Computed values

1. GaN, defect pair of B replacing Ga and Ca replacing Ga, net spin 2 μB at charge +1 and 1 μB at charge 0: HISS (remark: the same atoms are lower as another defect) mass-weighted lattice relaxation ΔQ between the +1 and 0 charge states 1.99 amu^½ Å, maximum atomic displacement between charge states +1 and 0 0.14 Å
2. clean buckled-dimer Ge(100)-p(2×2), reaction NH3 → NH2* + H* (dissociative adsorption), 1.28 nm² cell: transition-state theory on rev-vdW-DF2//r2SCAN+rVV10 (remark: r2SCAN+rVV10 missed its lab check on barriers) log10 of the rate coefficient in s⁻¹ for crossing the barrier out of the adsorbed state at 400 °C 4.3
3. ferroelectric orthorhombic HfO2, defect pair of La replacing Hf and Ta replacing Hf, charge -1, spin 1/2, about C1 symmetry, nucleus: Hf with 7 O at 2.03 to 2.27 Å, 3.43 Å from the atom with the most spin: PBEsol on HSE06 geometries (remark: hardly checked against measurements for such a metal; the electron may be partly the host's own; the isotropic part lacks core polarization) Hf-177 isotropic HFCC 7.28 MHz, ¹⁷⁷Hf anisotropic hyperfine parameter b (A∥ = a + 2b) 0.22 MHz
4. antipolar orthorhombic (Pbca) ZrO2 co-doped with 6.25 cat.% Sr and 6.25 cat.% W, stress-free, one quasi-random Zr28Sr2W2O64 cell: r2SCAN+rVV10 (remark: not checked against measurements) shortest pseudocubic lattice parameter 5.061 Å, length of the middle pseudocubic axis 5.111 Å, long-axis lattice parameter of the pseudocubic cell 5.266 Å
5. Ru(dmbd)(CO)3(ads) → Ru(CH3C(CH2)C(CH2)CH2)(CO)3(ads) + H(ads) on Ru(10-15) bearing 5.9 CO per square nanometre, 1.69 nm² cell, dmbd: 2,3-dimethylbutadiene: r2SCAN+rVV10//rev-vdW-DF2 (remark: the same calculation in rev-vdW-DF2 missed its lab check on clean surfaces' barriers; any barrier to entering the layer is left out) transition-state energy referenced to the vapour-phase reactant -4.84 eV
6. 4H-SiC, defect pair of B replacing C and vanadium replacing Si, in its lowest form at each charge: DD-r2SCAN (remark: the pair may not be bound; not checked against measurements) (−1/−2) defect level above the top of the valence band 2.99 eV, dε(-1/-2)/dP, referenced to the VBM 17 meV/GPa, pressure coefficient of E_C − ε(-1/-2) -14 meV/GPa
7. AlN (P6_3mc, hexagonal), C on Al's site at the threading edge (a-type) dislocation, Burgers vector 1/3⟨11-20⟩, line along [0001], glide plane (1-100), core structure: 4 ring, one defect per 10.0 Å of line: HSE06 on r2SCAN geometries (remark: not checked against measurements) most stable charge state at the dislocation core with the Fermi level at mid-gap 1 e, thermodynamically stable defect charge state in bulk, midgap Fermi level 1 e, (+1/0) transition level above the bulk valence band maximum for the defect at the dislocation core 3.54 eV, (+1/0) transition level above the bulk valence band maximum for the defect in bulk material 3.95 eV, (0/-1) transition level above the bulk valence band maximum for the defect in bulk material 3.99 eV
8. amorphous In-Ga-Zn-O (In:Ga:Zn = 1:4:1), O atom (bonded to 3 Ga; 3.36 Å from the defect) at an O vacancy with one H 2.0 Å away (charge -1; as H on metal; the missing O was bonded to 1 In and 2 Ga; the metals nearest to the vacant site are Ga at 1.5 Å, In at 1.6 Å, Ga at 2.3 Å, Ga at 3.3 Å and Zn at 3.6 Å): HSE06 on r2SCAN geometries (remark: such values missed their lab check; a learned potential made the glass; metals trap two of the electrons, and in HSE06 such forms are almost never as stable as charge +1) C_Q(¹⁷O) 5.55 MHz
9. substitutional Ga on an Hf site near the amorphous HfO2/amorphous InGa3Zn2O8 interface, 1.5 Å into the amorphous HfO2 from interface 2, at a site bonded to 6 O, Fermi level at the VBM of amorphous InGa3Zn2O8, against α-Ga and hcp Hf: HISS (remark: one site in one model; includes a wider rearrangement of the stack; a hybrid's energy for a metal is a doubtful reference; not checked against measurements) formation energy (q = 0) 7.34 eV
10. GaAlSb2 (P-4m2), Hf on Al's site, an ordered alloy: r2SCAN+rVV10 with HSE06 band edges (remark: such peaks were too low in GaN; this method missed its lab check on levels) vertical emission energy for radiative hole capture by the 0 state 0.78 eV
11. amorphous indium gallium oxide with an atomic In:Ga ratio of 1:5, O atom (bonded to 2 In and 2 Ga; to 1 In and 2 Ga without the defect; 3.22 Å from the defect) at an O vacancy holding one H (charge -1; as H on metal; the missing O was bonded to 1 In and 2 Ga; nearest metals Ga at 1.8 Å, In at 2.1 Å, Ga at 2.1 Å, Ga at 3.4 Å and Ga at 3.6 Å): r²SCAN (remark: such values missed their lab check; a learned potential made the glass; metals trap two of the electrons, and in HSE06 such forms are almost never as stable as charge +1) C_Q(¹⁷O) -3.76 MHz, electric-field-gradient (EFG) asymmetry η 0.34
12. amorphous Ga2O3, O atom (bonded to 3 Ga; 2.55 Å from the defect) at an O vacancy (charge 0; the missing O was bonded to 4 Ga; nearest metals Ga at 2.0 Å, Ga at 2.1 Å, Ga at 2.3 Å, Ga at 2.3 Å and Ga at 3.1 Å): HSE06 on r2SCAN geometries (remark: such values missed their lab check; a learned potential made the glass) C_Q(¹⁷O) 4.47 MHz
13. bulk solid GaF3 (R-3c), etch reaction GaF3(s) + 2 H2O(g) → GaF(OH)2(g) + 2 HF(g): ωB97M-V//r2SCAN+rVV10 (remark: only r2SCAN+rVV10 has a lab check's verdict) overall ΔE per removed atom 3.12 eV
14. amorphous In-Ga-Zn oxide (In:Ga:Zn = 2:1:2), In atom (bonded to 6 O; 3.21 Å from the defect) at an O vacancy holding two H (charge +2; as one H on metal and a hydroxyl; the missing O was bonded to 2 In and 1 Zn; nearest metals In at 1.8 Å, Zn at 2.5 Å, Zn at 2.7 Å, In at 2.8 Å and Zn at 3.2 Å): LAK on r2SCAN geometries (remark: such values missed their lab check, which had only other elements; a learned potential made the glass; the structure isn't a minimum in HSE06; includes a lasting rearrangement of the glass; the sign means little, as η is near 1) ¹¹⁵In C_Q -123 MHz
15. reaction Ir(cod)(Cp)* + O* → Ir(cyclo[CCHCHCHCH])(cod)* + OH* on Ir(111) precovered with 7.4 O per nm², 1.61 nm² cell, cod: 1,5-cyclooctadiene: r2SCAN+rVV10//rev-vdW-DF2 (remark: the same calculation in rev-vdW-DF2 missed its lab check on clean surfaces' barriers; a lower path, on which other bonds change too, may exist; the clean surface's cell may differ in width; the clean surface's value is doubtful) change in transition-state energy from the clean surface, with both energies relative to the gas 0.42 eV
16. *HCHO → *HCO + *H on CH2CHCHCH2*-precovered Mo(110), 1.8 CH2CHCHCH2* nm⁻², 1.12 nm² cell: harmonic transition-state theory on optB88-vdW//rev-vdW-DF2 (remark: the same calculation in rev-vdW-DF2 missed its lab check on clean surfaces' barriers; the layer has a lower arrangement that the search missed; any barrier to entering the layer is left out) log10(s_r) at 300 °C, with s_r the reactive sticking coefficient without blocking by the layer 0.0
17. EtOH adsorbed on bare monoclinic ZrO2(001), coverage 0.93 per nm², reacted: split into C2H5O (on Zr) and H (on O), 1 O-H bond opened: RPBE-D3//r2SCAN+rVV10 (remark: the surface is metastable, as it has a lower form; other products may be lower) reactive chemisorption energy, gas-phase reference (negative = exothermic) -2.17 eV
18. polar orthorhombic (Pca21) HfO2 with La on 6.25% of the cation sites and compensating vacancies on 1.56% of the O sites, with the dopants filling adjacent cation planes in turn, normal to the polar phase's c axis, stress-free, Hf30La2O63 cell, single domain, axis 1 the long one and 3 along the polarization as counted from fluorite: LDA (remark: not checked against measurements) second-order elastic constant C11 395 GPa, second-order elastic constant C22 387 GPa, second-order elastic constant C33 365 GPa, second-order elastic constant C23 131 GPa, second-order elastic constant C13 122 GPa, second-order elastic constant C12 163 GPa
19. amorphous In-Ga oxide (In:Ga = 2:1), O atom (neighbours Ga at 1.80 Å (which has 4 O), Ga at 1.85 Å (4 O), In at 2.24 Å (6 O); 1.92 Å from the defect) at an O vacancy (charge +2; the missing O was bonded to 3 Ga; nearest metals Ga at 2.2 Å, Ga at 2.5 Å, Ga at 2.6 Å, Ga at 2.8 Å and Ga at 3.1 Å): LAK with a full core hole on r2SCAN geometries (remark: such values missed their lab check; a learned potential made the glass; the structure isn't a minimum in HSE06) defect-induced shift of the same atom's O K-edge onset 0.69 eV, change in oxygen K-edge X-ray absorption centroid energy from that of the same atom without the defect 0.21 eV
20. F_O defect in a-In-Ga-Zn-O with a cation ratio of In:Ga:Zn = 1:3:2, at an O site originally bonded to Ga at 1.84 Å, Ga at 1.85 Å, Zn at 1.99 Å: DD-PBE0 (remark: a learned potential made the glass; not checked against measurements; one site in one model; one of its charges may have a lower form; the ion has left its site, so it's more like an interstitial near a neutral vacancy; it settled at another place or with other bonds) (+1/−1) defect level below the bottom of the conduction band 0.10 eV
21. Mo3Al (Pm-3n), Mn migration by the vacancy mechanism, on Mo's site, paired with a vacancy of Mo, rich limits set by the pure elements or spontaneous vacancies, ignoring other compounds: r²SCAN (remark: this method missed its lab check; an upper bound; diffusion in real samples may be far faster) activation energy for diffusion including vacancy formation in the molybdenum-rich limit 6.33 eV, activation energy for diffusion including vacancy formation in the aluminum-rich limit 5.98 eV
22. B-Nb2O5, Pt replacing Nb: r²SCAN nearest-neighbor Pt-O distance (charge state +2) 1.85 Å, distance of the Pt atom from the lattice site, charge +2 0.21 Å, nearest-neighbor Pt-O distance (charge state +1) 1.83 Å, distance of the Pt atom from the lattice site, charge +1 0.20 Å, nearest-neighbor Pt-O distance (charge state 0) 1.90 Å, distance of the Pt atom from the lattice site, charge 0 0.21 Å
23. a-Al3O3N, reaction Al-O + H2 → Al-H + H-O of one molecule with one Al-O bond, at one 1.78 Å bond picked for a low product, with the attacked Al bonded to 4 O and 1 N, and the leaving O to 3 Al at angles of 131° and 134° to the bond: rev-vdW-DF2 on r2SCAN+rVV10 geometries (remark: barely checked against measurements; a learned potential made the glass; other bonds change too; probably about 0.2 eV too low, to judge by coupled cluster on molecules; the search is unsure in glasses with a metal; the attacked bond doesn't fully break) saddle-point energy (isolated molecule + pristine glass taken as zero) 1.89 eV, ΔE‡ relative to the molecule's lowest minimum beside the bond 1.10 eV
24. dissociation of adsorbed Al(CH3)2Cl into adsorbed Al(CH3)Cl and CH3 on the Al-terminated θ-CuAl2(001) surface bearing 2.2 hfac per nm², 1.83 nm² cell, hfac: hexafluoroacetylacetonate: RPBE//rev-vdW-DF2 (remark: the layer rearranges into a lower form than its reference; the layer has a lower arrangement that the search missed; counts from the reactant's rearranged layer; the top may be too high, as its layer is in a higher form than the reactant's; the search may have missed a lower arrangement of the layer; the reactant is unbound in this method, so this means little) forward barrier E_a,fwd, referenced to the adsorbed reactant 0.88 eV